Compound, Symmetry, System, Theory, Result
trigonal magnesium zinc oxide MgZn3O4, P3m1, "+2% (0001) biaxial strain, out-of-plane dimension fixed", rigid-ion Morse (force field), "energy relative to the unstrained cell 9.237 meV/atom; mean in-plane stress, positive in tension 6.004 GPa"
tetragonal NbW2Ge3Si3, I4mm, "+2% (100) biaxial strain, out-of-plane dimension fixed", PET-OMAD-S (machine-learned potential), "energy relative to the unstrained cell 15.26 meV/atom; mean in-plane stress, positive in tension 8.077 GPa"
2H-WSe2, P63/mmc, "+1% biaxial strain in the (0001) plane, other dimensions held", SevenNet-l3i5+D3(BJ) (machine-learned potential), "energy relative to the unstrained cell 2.823 meV/atom; mean in-plane stress, positive in tension 2.219 GPa"
tetragonal lead tin oxide PbSn2O3, P4/nmm, -1.5% strain applied along the [001] axis, DFT-LDA, "energy relative to the unstrained cell 0.418 meV/atom; uniaxial stress, positive in tension -0.574 GPa"
tetragonal cesium sodium gold chloride Cs2NaAuCl6, I4/mmm, ε_biax = +1.2% in the (110) plane, GGA-PBE, "energy relative to the unstrained cell 0.275 meV/atom; mean in-plane stress, positive in tension 0.284 GPa"
hexagonal molybdenum niobium nitride MoNbN2, P-6m2, -0.8% strain applied along the [0001] axis, PET-OMat-S (machine-learned potential), "energy relative to the unstrained cell 0.870 meV/atom; uniaxial stress, positive in tension -3.289 GPa"
AlGaO3, R3c, -0.5% uniaxial strain along [0001], MACE-MPA-0+D3(BJ) (machine-learned potential), "energy relative to the unstrained cell 0.222 meV/atom; uniaxial stress, positive in tension -1.565 GPa"
trigonal Ge5Si3, P3m1, "+1.5% (0001) biaxial strain, out-of-plane dimension fixed", GFN1-xTB (tight binding), "energy relative to the unstrained cell 5.666 meV/atom; mean in-plane stress, positive in tension 2.479 GPa"
WMoS6, Amm2, "+4.5% biaxial strain in the (001) plane, other dimensions held", rVV10, "energy relative to the unstrained cell 33.99 meV/atom; mean in-plane stress, positive in tension 3.991 GPa"
Hf3ZrS5Se3, Pm, "+4.5% uniaxial strain along [100], other dimensions held", PET-OMAD-S+D3(BJ) (machine-learned potential), "energy relative to the unstrained cell 16.42 meV/atom; uniaxial stress, positive in tension 5.401 GPa"
GeBi2Se2Te2, -, "sheet, uniaxial strain of -2% in the sheet plane, transverse to the shortest primitive vector", optB88-vdW, "energy relative to the unstrained cell 2.215 meV/atom; uniaxial stress, positive in tension -1.595 N/m"
In4PAs2Sb, R3m, -0.75% biaxial strain in the (0001) plane, GGA-PBE, "energy relative to the unstrained cell 1.084 meV/atom; mean in-plane stress, positive in tension -0.761 GPa"
cubic CsPbBr3, Pm-3m, "+2% (111) biaxial strain, out-of-plane dimension fixed", PET-OMat-S (machine-learned potential), "energy relative to the unstrained cell 4.112 meV/atom; mean in-plane stress, positive in tension 0.730 GPa"
rhombohedral cobalt nickel silicide CoNiSi4, R-3m, ε_biax = -2% in the (10-10) plane, CHGNet 0.3.0 (machine-learned potential), "energy relative to the unstrained cell 2.371 meV/atom; mean in-plane stress, positive in tension -2.045 GPa"
tetragonal tantalum molybdenum carbide Ta2MoC3, I4/mmm, "-3% strain along [100], no Poisson relaxation", PET-OMat-S (machine-learned potential), "energy relative to the unstrained cell 18.96 meV/atom; uniaxial stress, positive in tension -19.20 GPa"
orthorhombic intermetallic Lu4CoSn8, Pmm2, ε_biax = -0.5% in the (001) plane, MACE-MPA-0 (machine-learned potential), "energy relative to the unstrained cell 0.373 meV/atom; mean in-plane stress, positive in tension -0.488 GPa"